Task: estimate the PBEsol on HSE06 geometries result for a Si dangling bond (backed by three O) (charge 0; spin moment 1 μB; 5.9 Å into the amorphous SiO2 from the interface; nearest its centre are Si at 0.0 Å, O at 1.6 Å and O at 1.6 Å) in a stack of nitrided SiO₂/Si(001) (remark: atoms' shifts narrowly missed their lab check; one small model of the interface).
Answer: initial-state Si 2p binding-energy shift caused by the defect (one atom 0.0 Å from the defect's centre) 0.32 eV, initial-state O 1s binding-energy shift caused by the defect (mean over 3 atoms 1.6 Å from the defect's centre) 0.12 eV, initial-state Si 2p binding-energy shift caused by the defect (one atom 2.9 Å from the defect's centre) 0.03 eV, initial-state Si 2p binding-energy shift caused by the defect (one atom 3.1 Å from the defect's centre) 0.02 eV, initial-state Si 2p binding-energy shift caused by the defect (one atom 3.2 Å from the defect's centre) 0.01 eV and initial-state O 1s binding-energy shift caused by the defect (one atom 3.2 Å from the defect's centre) 0.01 eV

Task: estimate the PBEsol on HSE06 geometries result for interstitial O (charge +1; spin moment 1 μB; 0.8 Å into the 4H-SiC from the interface at the C face (000-1) of 4H-SiC; nearest its centre are O at 0.0 Å, C at 1.4 Å and Si at 1.8 Å) in a stack of 4H-SiC substrate with its polar faces covered by nitrided SiO₂ (remark: atoms' shifts narrowly missed their lab check; one small model of the interface; a lower structure may be missing).
Answer: initial-state Si 2p binding-energy shift caused by the defect (one atom 3.3 Å from the defect's centre) 0.46 eV, initial-state O 1s binding-energy shift caused by the defect (one atom 3.3 Å from the defect's centre) 0.74 eV, initial-state Si 2p binding-energy shift caused by the defect (one atom 3.4 Å from the defect's centre) 0.84 eV and initial-state C 1s binding-energy shift caused by the defect (one atom 3.4 Å from the defect's centre) 0.67 eV

Task: estimate the PBEsol on HSE06 geometries result for a Si dangling bond (backed by two Si and one O) (charge 0; spin moment 1 μB; 0.4 Å into the Si from the Si/SiO2 interface at the channel's lower face; nearest its centre are Si at 0.0 Å, O at 1.7 Å and Si at 2.4 Å) in a stack of La-doped HfO₂/SiO₂ gate stack on Si(001) (remark: atoms' shifts narrowly missed their lab check; one small model of the interface).
Answer: initial-state Si 2p binding-energy shift caused by the defect (one atom 4.3 Å from the defect's centre) 0.00 eV